Formula & Space group & System & Functional & Result \\
\hline
Sn2S3Se & P3m1 & Al substituting for Sn (next to 6 S), 1 in 8 & r²SCAN+D3(BJ) & lattice constant a 3.695 Å; lattice constant c 11.55 Å; mean distance from the doped site to its 6 nearest neighbours 2.467 Å; change in volume per atom -4.492 % \\
1T-SnSe$_{2}$ & P-3m1, trigonal & Li$_\text{Sn}$, 1 of 9 replaced & r²SCAN+rVV10 & lattice constant a 3.867 Å; lattice constant c 5.756 Å; mean distance from the doped site to its 6 nearest neighbours 2.718 Å; change in volume per atom -5.838 % \\
ScBiFe$_{2}$O$_{6}$ & R3, rhombohedral & Co$_\text{Fe}$ (site 2 of 2), 7.14% Co doping & r²SCAN & lattice constant a 5.384 Å; lattice constant c 13.97 Å; mean distance from the doped site to its 6 nearest neighbours 1.965 Å; change in volume per atom -0.918 % \\
TiAu$_{4}$ & C2/m, monoclinic & Ru$_\text{Ti}$, 1 of 6 replaced & r²SCAN & lattice constant a 9.209 Å; lattice constant b 4.003 Å; lattice constant c 6.508 Å; mean distance from the doped site to its 12 nearest neighbours 2.884 Å; change in volume per atom 0.141 % \\